Computed values

NiSi (nickel monosilicide) (#62), (001) surface, MnP-type structure, axes b < a < c, 16.7 Å slab, cut between atomic planes 0.93 Å apart, with Si outermost on both sides, reconstructed in a cell of 5.11 × 6.69 Å, for the Ni atom 1.15 Å below the outermost atom
functional: r2SCAN
net Bader charge: -0.44 e
distance from nickel to the closest silicon atom (lesser of 2 distinct values): 2.23 Å
d_min(Ni–Si), higher of 2 distinct values: 2.231 Å